r2SCAN+rVV10 predicts that a gain peak (mostly the O-H stretch of hydrogen-bonded OH bonded to Si; the lower in wavenumber of 2 such) in the infrared difference spectrum (after less before, reacting groups only, field normal to the surface, 20 cm-1 line width) of the step O-H* + SiMe3(NEt2) → O-SiMe2(NEt2)* + CH4 on a-SiO₂ with 4.1 surface OH sites per nm² (1.5 nm² cell) (remark: not checked against measurements; one small patch, and a learned potential made the glass; the product may have lower forms) has an infrared intensity gained (per cell, as that of one line of the same height) of 220 km/mol.